{"formula": "H interstitial near the Al2SiO5/GaN(0001) interface", "case": "5.1 Å into the GaN from interface 2, the N face, (000-1), of GaN against Al2SiO5, bonded to 1 Ga + 1 N at charge +1, bonded to 3 Ga at charge -1", "xc": "HSE06", "remark": "one site in one model", "total spin magnetic moment (q = +1) [μ_B]": 0.00, "d_min of the H atom (bond to N, q = +1) [Å]": 1.006, "partial charge of the hydrogen atom from intrinsic atomic orbitals, charge state +1 [e]": 0.24}
{"formula": "a free-standing (10-10) film of 6 cation layers cut from wurtzite (P63mc) ZnO", "case": "2×1 cell, with 2 HF taken up on each face per 34 Å² cell", "xc": "r²SCAN+rVV10", "remark": "not checked against measurements; sensitive to the arrangement of H; the k-mesh can miss a band edge", "EA (bulk band edge, mean of both faces) [eV]": 6.88}
{"formula": "gas-phase reaction GaF2Cl → GaFCl + F", "xc": "PBE0-D3(BJ)", "remark": "not checked against measurements", "bond-breaking enthalpy at 298 K [kJ/mol]": 486.5, "ΔS_rxn at 298 K and 1 bar [J/(mol K)]": 143}
{"formula": "beta-trisilicon tetranitride", "case": "substitutional C impurity at the Si site, q = 0, point group Cs", "xc": "HSE06 at r²SCAN's lattice", "⟨d(C–N)⟩ over 4 N neighbors of the defect C [Å]": 1.531}
{"formula": "a-InGaZnO4 (cooling rate 3 K/ps)", "case": "24 Ga atoms, no defects, quench #7", "xc": "r2SCAN", "remark": "not checked against measurements; a learned potential made the glass", "standard deviation of per-atom Ga 1s binding-energy shifts in the initial-state approximation [eV]": 0.30, "minimum initial-state Ga 1s binding energy shift relative to the mean [eV]": -0.51, "highest Ga 1s binding energy shift from the atoms' average in the initial-state approximation [eV]": 0.65}
{"formula": "gas-phase reaction InF → In + F", "xc": "r²SCAN-D4//PBE0-D3(BJ)", "remark": "not checked against measurements; spin-orbit coupling is treated only roughly", "bond-breaking enthalpy at 298 K [kJ/mol]": 523.5}
{"formula": "layered h-AlN (constrained flat) doped with 2.08 cat.% Mg and with O on 2.08% of the anion sites", "case": "fully relaxed, single Al47MgN47O SQS", "xc": "LDA", "remark": "not checked against measurements", "lattice constant a [Å]": 3.279, "c-axis length [Å]": 4.108}
{"formula": "gallium(III) nitride", "case": "pair made of a substitutional B impurity at the Ga site and interstitial F, charge-state-specific ground-state geometry", "xc": "r2SCAN", "remark": "not checked against measurements", "transition level ε(-/0) measured from the VBM [eV]": 1.42, "∂(ε(0/-1) − E_VBM)/∂P [meV/GPa]": 9, "pressure dependence of the (0/-1) level depth below EC, d(EC − ET)/dP [meV/GPa]": 27}
{"formula": "sphalerite-type GaN with Gd occupying 41.7% of the cation sublattice", "case": "fully relaxed, single Ga28Gd20N48 SQS", "xc": "r²SCAN+rVV10", "remark": "not checked against measurements", "ΔE relative to wurtzite [meV per formula unit]": 69.8}
{"formula": "amorphous Al2O3 with 7.2 OH per nm²", "case": "reaction C11H19O2* + H* → Hthd at a full inhibitor layer of 2,2,6,6-tetramethyl-3,5-heptanedione (enol) (bound by Hthd + OH* → C11H19O2* + H2O; 1.8 per nm²), 1.11 nm² cell", "xc": "ωB97M-V//r²SCAN+rVV10", "remark": "r2SCAN+rVV10 missed its lab check on layers' densities and losses; one patch of a glass that a learned potential made; the slab has a lower form", "ΔE_rxn to the adsorbed products [eV]": 1.38, "reaction energy after desorption of the gaseous product [eV]": 3.06, "product desorption energy [eV]": 1.69}
{"formula": "reaction Ru(Me-amd)2(CO)2* → Ru(Me-amd)(CO)2* + Me-amd* on Ru(0001) precovered with 10.1 H per nm²", "case": "1.59 nm² cell, Me-amd: N,N'-dimethylacetamidinate", "xc": "harmonic transition-state theory on rev-vdW-DF2", "remark": "this method missed its lab check on clean surfaces' barriers; the search may have missed a lower arrangement of the layer; DFT didn't follow the whole path; may be too fast, as any rise to the separated fragments isn't counted", "log10 of the rate constant of the forward reaction in s⁻¹ at 200 °C": 10.7, "log10 of the rate constant of the forward reaction in s⁻¹ at 300 °C": 11.1, "log10 of the rate constant of the forward reaction in s⁻¹ at 400 °C": 11.5, "log10(reaction probability per collision from the gas) at 300 °C, site blocking by the layer ignored": 0.0}
{"formula": "nickel monosilicide", "sg": "Pnma, no. 62", "case": "free-standing (100) nanofilm (thickness 0.77 nm), 12-atomic-layer slab, both surfaces Si-terminated, unrelaxed spacing of 0.87 Å to the subsurface Ni layer, T = 300 K, transport along [001]", "xc": "r2SCAN", "remark": "not checked against measurements", "ballistic conductance per unit width for a Fermi level shift of -0.2 eV [G₀/nm]": 5.14, "ballistic conductance per unit width for a Fermi level shift of -0.1 eV [G₀/nm]": 4.40, "ballistic conductance per unit width for a Fermi level shift of +0.1 eV [G₀/nm]": 4.04, "ballistic conductance per unit width for a Fermi level shift of +0.2 eV [G₀/nm]": 4.33}
{"formula": "isolated neutral P–Zr diatomic system", "case": "lowest-energy state found, classical scattering from the repulsive branch, as a function of c.m. collision energy", "xc": "scalar-relativistic PBE0", "remark": "not checked against measurements", "diffusion cross-section Q⁽¹⁾ at E = 100 eV [Å²]": 3.89, "diffusion cross-section Q⁽¹⁾ at E = 300 eV [Å²]": 2.33, "diffusion cross-section Q⁽¹⁾ at E = 1000 eV [Å²]": 1.12, "diffusion cross-section Q⁽¹⁾ at E = 3000 eV [Å²]": 0.535}
{"formula": "gaseous Ru(Me-amd)2(CO)2", "case": "name: dicarbonylbis(N,N'-dimethylacetamidinato)ruthenium", "xc": "ωB97M-V//ωB97X-D3(BJ)", "remark": "not checked against measurements", "vertical ionization energy [eV]": 7.05, "AIE [eV]": 6.75, "EA_adiab [eV]": 0.22, "VDE of the anion [eV]": 1.99}
{"formula": "amorphous SiO2 with 4.1 OH per nm²", "case": "reaction O-[C4H12NSi]* + MoO2Br2 → O-MoOBr2(O[C4H12NSi])* at a full inhibitor layer of bis(dimethylamino)dimethylsilane (bound by SiMe2(NMe2)2 + H* → SiC4H12N* + C2H7N; 2.1 per nm²), 1.45 nm² cell", "xc": "r²SCAN+rVV10", "remark": "not checked against measurements; one patch of a glass that a learned potential made; the slab has a lower form", "TS energy relative to separated reactants [eV]": 0.77, "surface reaction barrier starting from the adsorbed state [eV]": 1.62, "reaction energy with the products still adsorbed, referenced to the separated reactants [eV]": -0.31}
{"formula": "cyclo[CCCH2CCHCHCHCH]* isomerization to CH2CCHCHCHCHCC* over Si-terminated PtSi(011) (indexed with b < a < c)", "xc": "RPBE//rev-vdW-DF2", "forward activation barrier from the adsorbed reactant [eV]": 0.04}
{"formula": "O_B–H_ad complex in free-standing monolayer h-BN", "xc": "HSE06", "remark": "the same atoms are lower as another defect; such sites, shapes and spins missed their lab check", "nearest-neighbor H–N distance in charge state -2 [Å]": 1.05, "Bader charge of the H atom in charge state -2 [e]": 0.53}
{"formula": "gas-phase electron-impact dissociative ionization ZnFCl + e⁻ → F⁺ + ZnCl + 2e⁻", "xc": "ωB97M-V//ωB97X-D3(BJ)", "remark": "not checked against measurements", "thermochemical threshold at 0 K [eV]": 22.59}
{"formula": "otherwise clean 2×1-reconstructed Si(001) with one C atom at the closest like top site that shares no bond with the site", "case": "reaction SiH3* → SiH2* + H* (decomposition of an adsorbed fragment; the group's H moves to a surface Si atom that is three or more bonds from its site, and its Si atom bonds to a surface Si atom that is bonded to its site) at the two atoms of one dimer (Si-SiH3 and Si-H), 2.36 nm² surface cell", "xc": "r²SCAN+rVV10", "remark": "a bare dimer is flat rather than buckled in some state; a structure isn't fully relaxed; its electronic state is in doubt", "E_ZPE(TS) − E_ZPE(initial state) [eV]": -0.06}
{"formula": "Y-Ta co-doped m-ZrO2 (P21/c), 3.12 cat% Y and 3.12 cat% Ta", "case": "fully relaxed, single Zr30YTaO64 SQS", "xc": "HSE06", "remark": "not checked against measurements", "mean electronic dielectric constant": 4.51}
{"formula": "amorphous HfO2 surface with an OH density of 6.7 nm⁻²", "case": "reaction [C4H9S]* + HfI4 → I* + [C4H9S]HfI3 at a full inhibitor layer of butanethiol (bound by BuSH + OH* → C4H9S* + H2O; 3.3 per nm²), surface cell area 1.19 nm², p = 10 Pa", "xc": "transition-state theory on rev-vdW-DF2//r²SCAN+rVV10", "remark": "not checked against measurements; from a constrained structure, not a true saddle; one patch of a glass that a learned potential made; with estimated vibrations", "Arrhenius activation energy of the reaction from the adsorbed state at 250 °C [eV]": 0.64, "common logarithm of the forward reaction rate coefficient (per second, from the adsorbed state) at 250 °C": 7.0, "log10 of the reaction probability at 250 °C": -2.6}
{"formula": "β-gallia", "sg": "C2/m, no. 12", "case": "pair made of a substitutional S impurity at the O site and a native O interstitial, charge 0, on the O site with 3 Ga at 1.84 to 1.94 Å, atom: Ga with 3 O at 1.81 to 1.82 Å and 1 S at 2.25 Å, 2.3 Å from the defect", "xc": "PBEsol ΔSCF on r²SCAN geometries", "remark": "such values missed their lab check, which had only other elements", "Ga 2p XPS chemical shift vs. the equivalent site in the defect-free crystal [eV]": 0.35, "Ga 2p binding energy minus its site-averaged value in the defect-free lattice [eV]": 0.42}
{"formula": "(110) face of bare molybdenum", "case": "ordered monolayer of the alkyne C6H10 (R-C≡CH → RCC* + ½ H2, R = butyl)", "xc": "optB88-vdW on rev-vdW-DF2 geometries", "remark": "not checked against measurements; a small difference, which magnifies errors", "reaction energy per additional molecule as coverage goes from 3.58 to 4.09 nm⁻² (negative if favourable) [eV]": -2.8, "reaction energy per additional molecule as coverage goes from 4.09 to 4.77 nm⁻² (negative if favourable) [eV]": -3.5}
{"formula": "Dy-substituted, oxygen-deficient TiO2 (α-PbO2 type, 2 Ti replaced and 1 O removed per 16 f.u.)", "case": "energetically preferred among sampled configurations, mechanically free, P1 structure", "xc": "HSE06 on r²SCAN+rVV10 geometries", "remark": "not checked against measurements; the α-PbO2-type cell is partly reconstructed; the α-PbO2-type cell's phonons weren't tested; 4f levels left out", "calculated VBM–CBM gap [eV]": 4.22}